DFT results

With DFT-r2SCAN, we obtain for Ba$_{3}$LaNb$_{2}$O$_{9}$ [P$\bar{3}$m1] an average Bader charge of Ba of 1.58 e, an average Bader charge of La of 2.05 e, an average Bader charge of Nb of 2.68 e and an average Bader charge of O of -1.35 e.
Calculations on Tl$_{2}$MnHf$_{2}$S$_{6}$ [C2/m] with DFT-r2SCAN yield an average Bader charge of Tl of 0.67 e, an average Bader charge of Mn of 1.29 e, an average Bader charge of Hf of 2.26 e and an average Bader charge of S of -1.19 e.
With DFT-r2SCAN, we obtain for BaZnGa3 [I4mm] an average Bader charge of Ba of 1.20 e, an average Bader charge of Zn of -0.26 e and an average Bader charge of Ga of -0.31 e.
With r2SCAN+rVV10, we obtain for MgI$_{2}$·2H$_{2}$O [C2/m] an average Bader charge of Mg of 1.74 e, an average Bader charge of O of -1.32 e, an average Bader charge of H of 0.61 e and an average Bader charge of I of -0.77 e.
Calculations on Ti4V3Co5 [Amm2] with DFT-r2SCAN yield an average Bader charge of Ti of 1.26 e, an average Bader charge of V of 0.34 e and an average Bader charge of Co of -1.21 e.
Calculations on Zn$_{2}$Ga$_{10}$Sn [Fmmm] with DFT-r2SCAN yield an average Bader charge of Zn of 0.01 e, an average Bader charge of Ga of -0.02 e and an average Bader charge of Sn of 0.14 e.
Calculations on Fe2P-type barium chloride with r2SCAN+rVV10 yield an average Bader charge of Ba of 1.61 e and an average Bader charge of Cl of -0.81 e.
Calculations on Hg2CdO2(SeO4) [P-1] with DFT-r2SCAN yield an average Bader charge of Hg of 1.05 e, an average Bader charge of Cd of 1.42 e, an average Bader charge of Se of 2.95 e and an average Bader charge of O of -1.08 e.
Calculations on Zn2SeS [R3m] with DFT-r2SCAN yield an average Bader charge of Zn of 0.90 e, an average Bader charge of Se of -0.84 e and an average Bader charge of S of -0.96 e.
With DFT-r2SCAN, we obtain for Au$_{3}$InSn$_{2}$ [I4/mmm] an average Bader charge of Au of -0.78 e, an average Bader charge of In of 0.77 e and an average Bader charge of Sn of 0.78 e.
Calculations on Sn$_{3}$BrCl$_{5}$ [C2/m] with r2SCAN+rVV10 yield an average Bader charge of Sn of 1.34 e, an average Bader charge of Br of -0.60 e and an average Bader charge of Cl of -0.68 e.
With DFT-r2SCAN, we obtain for Fe$_{2}$Co$_{5}$AlB$_{2}$ [P4/mbm] an average Bader charge of Fe of 0.66 e, an average Bader charge of Co of -0.51 e, an average Bader charge of Al of 1.98 e and an average Bader charge of B of -0.38 e.